Calculated properties

Calculations on tetragonal Ga<sub>6</sub>CuBa in P4/mmm with r2SCAN meta-GGA yield a mean Bader basin volume (Ba) of 25.2 Å³, a mean Bader basin volume (Cu) of 15.5 Å³ and a mean Bader basin volume (Ga) of 19.5 Å³.
Calculations on C10H8O2 in P-1 with r2SCAN+rVV10 yield a mean Bader basin volume (C) of 8.7 Å³, a mean Bader basin volume (H) of 5.9 Å³ and a mean Bader basin volume (O) of 17.9 Å³.
With r2SCAN meta-GGA, we obtain for orthorhombic PbHgRb<sub>2</sub> in Cmcm a mean Bader basin volume (Rb) of 35.1 Å³, a mean Bader basin volume (Hg) of 44.3 Å³ and a mean Bader basin volume (Pb) of 57.5 Å³.
Calculations on monoclinic Tl<sub>2</sub>Rb<sub>2</sub>GeO<sub>4</sub> in P2<sub>1</sub>/m with r2SCAN+rVV10 yield a mean Bader basin volume (Rb) of 24.8 Å³, a mean Bader basin volume (Tl) of 28.8 Å³, a mean Bader basin volume (Ge) of 8.4 Å³ and a mean Bader basin volume (O) of 16.4 Å³.
With r2SCAN meta-GGA, we obtain for orthorhombic In<sub>3</sub>Zn<sub>3</sub>Hf<sub>2</sub> in Pmmm a mean Bader basin volume (Hf) of 16.2 Å³, a mean Bader basin volume (Zn) of 17.3 Å³ and a mean Bader basin volume (In) of 21.8 Å³.
With r2SCAN meta-GGA, we obtain for orthorhombic AlZnNb in Amm2 a mean Bader basin volume (Nb) of 17.4 Å³, a mean Bader basin volume (Zn) of 16.1 Å³ and a mean Bader basin volume (Al) of 11.7 Å³.
With r2SCAN meta-GGA, we obtain for DyNiIn in P-62m a mean Bader basin volume (Dy) of 17.1 Å³, a mean Bader basin volume (Ni) of 19.3 Å³ and a mean Bader basin volume (In) of 22.9 Å³.
With r2SCAN meta-GGA, we obtain for Mg5IrPt4 in P4/mmm a mean Bader basin volume (Mg) of 5.0 Å³, a mean Bader basin volume (Ir) of 25.4 Å³ and a mean Bader basin volume (Pt) of 25.6 Å³.